Computed values

A C atom (in C5MoO5; bonded to O and Mo, and to 3 Ta of the surface; one of 3 alike) of the adsorbed product of the step Mo(CO)6 → Mo(CO)5* + CO* on adsorbate-free Ta(110) (surface coverage 0.81 nm⁻²) was studied in r2SCAN ΔSCF on r2SCAN+rVV10 geometries (remark: not checked against measurements; the product may have lower forms), where its C 1s core-level shift (work function of the adsorbate-free surface added) with respect to C bound to O and Mo in gaseous molybdenum hexacarbonyl equals -4.18 eV, its initial-state part of the C 1s shift (relative to C bonded to O and Mo in gaseous hexacarbonylmolybdenum, after adding the adsorbate-free surface's work function) equals -0.73 eV and its final-state (screening) part of the C 1s shift (relative to C bonded to O and Mo in gaseous hexacarbonylmolybdenum, after adding the adsorbate-free surface's work function) equals -3.45 eV.
A C atom (bonded to 2 H, C and S) of intact adsorbed BuSH on bare monoclinic ZrO2(-111) (coverage 0.75 per nm²) was studied in HSE06 ΔSCF on r2SCAN+rVV10 geometries (remark: not checked against measurements; at best metastable, as a reacted form is lower), where its core-level C 1s binding-energy shift (relative to C bonded to 2 H, C and S in gaseous BuSH) equals -0.54 eV.